First-principles data

We ran PBEsol on SnSi$_3$Ge$_2$N$_8$ in Pm and found that its average bond length from Si to its 4 closest atoms is 1.764 Å and its average bond length from Sn to its 4 closest atoms is 1.980 Å.

We ran PBE on the tin lead silicide Sn$_2$Pb$_3$Si$_3$ in Pm and found that its average bond length from Si to its 4 closest atoms is 2.665 Å and its average bond length from Pb to its 4 closest atoms is 2.816 Å.

When Sn$_3$Ge$_4$SiC$_2$ in Cm is calculated with PBE, the average bond length from Si to its 4 closest atoms is 2.516 Å and the average bond length from C to its 4 closest atoms is 2.211 Å.

When SnSi$_2$O$_6$ in C2 is calculated with PBE, the average bond length from Si to its 4 closest atoms is 1.636 Å.

We ran PBEsol on GeSiN$_2$O in Cm and found that its average bond length from Si to its 4 closest atoms is 1.715 Å.

We ran PBEsol on Ge$_2$HfSi$_3$N$_8$ in Pm and found that its average bond length from Si to its 4 closest atoms is 1.768 Å and its average bond length from Hf to its 4 closest atoms is 1.976 Å.

When K$_3$AuSi$_3$Ge in Pmn2$_1$ is calculated with r2SCAN, the average bond length from Si to its 4 closest atoms is 2.483 Å.

We ran PBEsol on Si$_2$GeO$_6$ in C2 and found that its average bond length from Si to its 4 closest atoms is 1.628 Å.

When Sn$_3$SiSSe$_7$ in P1 is calculated with r2SCAN, the average bond length from Si to its 4 closest atoms is 2.282 Å.